Simulation summary

Formula & Symmetry & Theory & ε$_∞$ (r2SCAN) \\
\hline
MgZn$_7$Pd$_2$O$_{10}$ & Pmm2 & DFT-r2SCAN & 4.80 \\
ordered In$_{0.5}$Ga$_{1.5}$O$_3$ & Cm & DFT-r2SCAN & 3.88 \\